ScAlPAs (R3m), +0.5% equibiaxial strain in (11-20) / r²SCAN / E(ε) − E(0) 0.461 meV per atom / mean in-plane normal stress in the tension-positive convention 0.604 GPa
ordered Mg0.5Hg0.5Te (P-4m2), +1% equibiaxial strain in (001) / GGA-PBEsol / E(ε) − E(0) 0.769 meV per atom / mean in-plane normal stress in the tension-positive convention 0.361 GPa
wurtzite magnesium telluride, -3% [11-20] uniaxial strain / LAK / E(ε) − E(0) 4.197 meV per atom / uniaxial stress σ (positive in tension) -1.305 GPa
WMo2Cr (F-43m), -0.75% equibiaxial strain in (001) / GGA-PBEsol / E(ε) − E(0) 3.020 meV per atom / mean in-plane normal stress in the tension-positive convention -4.387 GPa
BeGaAlTe4 (I-4), +0.8% equibiaxial strain in (001) / r²SCAN / E(ε) − E(0) 0.758 meV per atom / mean in-plane normal stress in the tension-positive convention 0.514 GPa
Pt2Cu5Ni (I4/mmm), +1% equibiaxial strain in (100) / r²SCAN+SOC / E(ε) − E(0) 2.300 meV per atom / mean in-plane normal stress in the tension-positive convention 3.042 GPa
Fr2CuAgTiS4 (C222), +2% [010] uniaxial strain / GGA-PBEsol / E(ε) − E(0) 1.337 meV per atom / uniaxial stress σ (positive in tension) 0.833 GPa
Hf2SnSe6 (P-3m1), +1% biaxial strain in the (0001) plane / PET-MAD-S 1.6+D3(BJ) (machine-learned potential) / E(ε) − E(0) 2.096 meV per atom / mean in-plane normal stress in the tension-positive convention 1.281 GPa
dimagnesium silicide (Mg2Si) (Fm-3m), uniaxial ε_[001] = +2.4%, ε⊥ = 0 / r²SCAN+rVV10 / E(ε) − E(0) 4.753 meV per atom / uniaxial stress σ (positive in tension) 2.977 GPa
RbTlPdF3Br (Pm), +2% biaxial strain in the (001) plane / r²SCAN / E(ε) − E(0) 2.462 meV per atom / mean in-plane normal stress in the tension-positive convention 0.859 GPa
Ba3Sb2O8 (R-3m), -2.4% equibiaxial strain in (0001) / r²SCAN+rVV10 / E(ε) − E(0) 7.355 meV per atom / mean in-plane normal stress in the tension-positive convention -2.971 GPa
HgF2 (Pnma), +3% uniaxial strain along [100], other dimensions held / PET-OMAD-S+D3(BJ) (machine-learned potential) / E(ε) − E(0) 4.539 meV per atom / uniaxial stress σ (positive in tension) 3.720 GPa